Calculated properties

DFT (r2SCAN) run on CoLaSi3 (space group I4mm, No. 107) finished: Im ε_inter at ħω = 3 eV = 15, Im ε_inter at ħω = 5 eV = 11
r2SCAN+SOC run on InSbSe3 (space group Pnma, No. 62) finished: spin-orbit-induced spin splitting in the valence band = 0.00 meV, valence-band spin-splitting strength αv = 0.00 eV Å, spin-splitting energy ΔE (CB) = 0.00 meV, conduction band spin splitting parameter αc = 0.00 eV Å